First-principles data

α-cristobalite SiO2(101) with 4.9 single silanols per nm², reaction O-Sb(OEt)2* + H2O → O-Sb(OH)(OEt)* + EtOH (co-reactant's ligand exchange; following O-H* + Sb(OEt)3 → O-Sb(OEt)2* + EtOH; the grafted Sb is bonded to one O of the surface), 1.63 nm² cell / transition-state theory on ωB97M-V//r²SCAN+rVV10 (remark: r2SCAN+rVV10 missed its lab check on barriers; the products lie above the transition state) / log10 of the gas-surface reaction rate in s⁻¹ per free site at a reactant gas pressure of 1 Torr and 100 °C -2.0 / log10 of the gas-surface reaction rate in s⁻¹ per free site at a reactant gas pressure of 1 Torr and 200 °C -1.2 / log10 of the gas-surface reaction rate in s⁻¹ per free site at a reactant gas pressure of 1 Torr and 300 °C -0.7 / log10 of the gas-surface reaction rate in s⁻¹ per free site at a reactant gas pressure of 1 Torr and 400 °C -0.3 / log10 of the rate coefficient in s⁻¹ for crossing the barrier out of the adsorbed state at 100 °C 0.3 / log10 of the rate coefficient in s⁻¹ for crossing the barrier out of the adsorbed state at 200 °C 2.9
amorphous Si3N4 with 4.3 F and 4.3 NH per nm², etch step (*N)SiF3 + CF4(g) → *N(CF3) + SiF4(g) (CF4 breaking the last Si-N back bond; once the site has reacted with 2 HF), at the Si that starts bonded to F at 1.57, F at 1.58, F at 1.58 and N at 1.67 Å, whose 1.67 Å bond breaks, 1.16 nm² cell / transition-state theory on r²SCAN+rVV10 (remark: this method missed its lab check on barriers; a structure isn't fully relaxed; its edge-sharing tetrahedra may be unusually reactive; one patch of a glass that a learned potential made; one site of one small amorphous model; the surface is metastable, as it has a lower form) / log₁₀[r(1 Torr, 25 °C)/s⁻¹] for reaction from the gas phase (r per free site) -52.1 / log₁₀[r(1 Torr, 250 °C)/s⁻¹] for reaction from the gas phase (r per free site) -29.0 / log₁₀[r(1 Torr, 600 °C)/s⁻¹] for reaction from the gas phase (r per free site) -16.5 / common logarithm of the rate coefficient in s⁻¹ for crossing the barrier from the adsorbed state at 25 °C -47.8 / common logarithm of the rate coefficient in s⁻¹ for crossing the barrier from the adsorbed state at 250 °C -22.5 / common logarithm of the rate coefficient in s⁻¹ for crossing the barrier from the adsorbed state at 600 °C -9.0